According to rev-vdW-DF2, the reaction HI* + O* -> OH* + I* on molybdenum/silicon-terminated tetragonal MoSi2(110) (remark: this method missed its lab check; the top lies below the separated reactants or products) has an activation barrier from the separately adsorbed reactants of -0.04 eV. At the rev-vdW-DF2 level, the N2H4* + CH3O* → CH3OH* + NH2NH* step on the (100) surface of HfN with mixed Hf/N termination (remark: this method missed its lab check; a lower minimum lies just before the saddle) shows an activation barrier from the separately adsorbed reactants of 0.67 eV. At the optB88-vdW//rev-vdW-DF2 level, CHC* + O* -> C2* + OH* on Rh (100) (remark: the same calculation in rev-vdW-DF2 missed its lab check) shows an activation barrier from the separately adsorbed reactants of 1.23 eV. At the optB88-vdW//rev-vdW-DF2 level, the surface reaction SiH4* + F* ⟶ SiH3* + HF* over Si-terminated Mo3Si(110) with 17.7 nm⁻² of preadsorbed F (slab area 1.35 × 10⁻¹⁴ cm² per cell) (remark: the same calculation in rev-vdW-DF2 missed its lab check on clean surfaces' barriers; the surface itself rearranges; it may split as it lands; the layer rearranges into a higher form than its reference, and a lower one may exist; only an estimate, as no saddle converged) shows an activation barrier from the separately adsorbed reactants of 2.72 eV. At the rev-vdW-DF2 level, the reaction MoOF4* + Al* → MoOF3* + AlF* on Mo(110) precovered with 14.3 Al per nm² (1.12 nm² cell) (remark: this method missed its lab check on clean surfaces' barriers; an adsorbed state may be short-lived; it may split as it lands; the saddle has no imaginary mode on a rigid slab) shows an activation barrier from the separately adsorbed reactants of 0.55 eV. At the optB88-vdW//rev-vdW-DF2 level, CHCHCHCHCHO* + O* -> CHCHCHCHCO* + OH* on Pt (111) (remark: the same calculation in rev-vdW-DF2 missed its lab check) shows an activation barrier from the separately adsorbed reactants of 1.25 eV. According to rev-vdW-DF2, the step RuOF4* + Si* → RuOF3* + SiF* on Ru(0001) with a preadsorbed Si coverage of 11.8 nm⁻² (slab area 1.02 × 10⁻¹⁴ cm² per cell) (remark: this method missed its lab check on clean surfaces' barriers; the surface itself rearranges; an adsorbed state may be short-lived; it may split as it lands; the layer has a lower arrangement that the search missed; the barrier may be too high, as the path starts above the reactants' lowest state; the layer rearranges into a higher form than its reference, and a lower one may exist; only an estimate, as no saddle converged) has an activation barrier from the separately adsorbed reactants of 1.60 eV. According to optB88-vdW//rev-vdW-DF2, the reaction of adsorbed cyclo[CCH2CH2CHCHCHCH2CH] with adsorbed O to adsorbed cyclo[CCH2CH2CCHCH2CHCH] and OH on Ir(100) (remark: the same calculation in rev-vdW-DF2 missed its lab check) has an activation barrier from the separately adsorbed reactants of 0.93 eV. At the r2SCAN+rVV10//rev-vdW-DF2 level, the surface reaction Zr(CH3)F3* + H* → ZrF3* + CH4* on D0₂₃-structured ZrAl3(110) terminated by Al (remark: the same calculation in rev-vdW-DF2 missed its lab check; the saddle is only one stage's, and another may be higher; DFT didn't follow the whole path) shows an activation barrier from the separately adsorbed reactants of 0.95 eV. According to rev-vdW-DF2, the step Si3H8* + Br* → SiH3SiH2SiH2* + HBr* on the C54 TiSi2(131) surface terminated by Si/Ti (setting a < b < c) (remark: this method missed its lab check; the saddle has no imaginary mode on a rigid slab; close to its periodic image, so may depend on the cell's size) has an activation barrier from the separately adsorbed reactants of 2.11 eV. According to RPBE//rev-vdW-DF2, MoBr4* + SiH3* → MoBr3* + SiH3Br* on Mo5Si3(110) (Si termination) (remark: close to its periodic image, so may depend on the cell's size) has an activation barrier from the separately adsorbed reactants of 1.28 eV. At the r2SCAN+rVV10//rev-vdW-DF2 level, the reaction AlH3Cl* + NiCl* → AlH2Cl* + NiHCl* on Al-terminated NiAl(100) (remark: the same calculation in rev-vdW-DF2 missed its lab check) shows an activation barrier from the separately adsorbed reactants of 0.50 eV. According to RPBE//rev-vdW-DF2, the reaction H2O* + O* → 2 OH* on Ni-terminated δ-Ni2Si(100) (axes b < a < c) precovered with 15.3 Si per nm² (slab area 1.05 × 10⁻¹⁴ cm² per cell) (remark: a lower minimum lies just before the saddle; the top lies below the separated reactants or products) has an activation barrier from the separately adsorbed reactants of -0.09 eV. At the RPBE//rev-vdW-DF2 level, Al(CH3)3_ads + WO2Cl2_ads → Al(CH3)3Cl_ads + WO2Cl_ads over W(110) (remark: a pose with a barely broken bond is lower; close to its periodic image, so may depend on the cell's size; only an estimate, as no saddle converged; further bonds break past the saddle) shows an activation barrier from the separately adsorbed reactants of 1.95 eV. At the optB88-vdW//rev-vdW-DF2 level, the reaction ZrCl4* + SiI3* → ZrCl3* + SiClI3* on Si-terminated ZrSi2(021) (axes c < a < b) (remark: the same calculation in rev-vdW-DF2 missed its lab check; close to its periodic image, so may depend on the cell's size; only an estimate, as no saddle converged; further bonds break past the saddle) shows an activation barrier from the separately adsorbed reactants of 1.02 eV. At the optB88-vdW//rev-vdW-DF2 level, ScBr3* + H* -> ScBr2* + HBr* on Al/Sc-terminated Al3Sc(111), H precoverage 10.3 per nm² (slab area 1.16 × 10⁻¹⁴ cm² per cell) (remark: the same calculation in rev-vdW-DF2 missed its lab check on clean surfaces' barriers; the layer rearranges into a higher form than its reference, and a lower one may exist; the path's real top is probably higher; only an estimate, as no saddle converged) shows an activation barrier from the separately adsorbed reactants of 2.49 eV. At the RPBE//rev-vdW-DF2 level, the Al(CH3)2* + RuCl4* → Al(CH3)2Cl* + RuCl3* step on the (110) surface of RuAl with mixed Al/Ru termination shows an activation barrier from the separately adsorbed reactants of 0.85 eV. According to optB88-vdW//rev-vdW-DF2, Ta(CH3O)5(NH)_ad + H_ad → Ta(CH3O)4(NH)_ad + CH3OH_ad on TaN(10-11) (ε phase, N-terminated) (remark: the same calculation in rev-vdW-DF2 missed its lab check; a much lower path may exist; further bonds break past the saddle) has an activation barrier from the separately adsorbed reactants of 2.26 eV. According to RPBE//rev-vdW-DF2, the surface reaction of adsorbed WBr5 with adsorbed H, giving adsorbed WBr4 and HBr, on Si-terminated tetragonal WSi2(112) carrying 7.2 pre-adsorbed H per nm² (slab cell with a surface area of 1.24 nm²) (remark: the layer rearranges into a higher form than its reference, and a lower one may exist; the barrier may be too high, as the path starts above the reactants' lowest state) has an activation barrier from the separately adsorbed reactants of 2.10 eV. At the optB88-vdW//rev-vdW-DF2 level, the reaction NiCp(NO)* + H* → Ni(NO)* + CpH* on Al-terminated Ni2Al3(10-11) (remark: the same calculation in rev-vdW-DF2 missed its lab check; probably too high; only an estimate, as no saddle converged) shows an activation barrier from the separately adsorbed reactants of 2.22 eV. At the rev-vdW-DF2 level, the reaction HfBr4* + Si* → HfBr3* + SiBr* on Si-terminated HfSi(210) (axes b < c < a) (remark: this method missed its lab check) shows an activation barrier from the separately adsorbed reactants of 1.30 eV. According to RPBE//rev-vdW-DF2, the reaction Ni(iPr-amd)2* + H* → Ni(iPr-amd)* + HiPr-amd* on Si-terminated NiSi2(111) (HiPr-amd: N,N'-diisopropylacetamidine, iPr-amd: N,N'-diisopropylacetamidinate) (remark: the path may rise further; only an estimate, as no saddle converged) has an activation barrier from the separately adsorbed reactants of 1.82 eV. According to r2SCAN+rVV10//rev-vdW-DF2, the reaction TiF4* + H* → TiF3* + HF* on Al-terminated γ-TiAl(110) precovered with 8.8 H per nm² (1.37 nm² cell) (remark: the same calculation in rev-vdW-DF2 missed its lab check on clean surfaces' barriers; the energy of spin polarization is rev-vdW-DF2's; a lower path, on which other bonds change too, may exist; only an estimate, as no saddle converged; the slab's lower magnetic state isn't used) has an activation barrier from the separately adsorbed reactants of 2.48 eV and an energy of the transition state less that on the clean surface, both relative to the gas of 0.12 eV. At the RPBE//rev-vdW-DF2 level, the reaction Sc(Me-amd)3* + H* → Sc(Me-amd)2* + HMe-amd* on Sc/Si-terminated ScSi(010) (axes c < a < b) (HMe-amd: N,N'-dimethylacetamidine, Me-amd: N,N'-dimethylacetamidinate) (remark: the saddle is only one stage's, and another may be higher; DFT didn't follow the whole path) shows an activation barrier from the separately adsorbed reactants of 1.62 eV.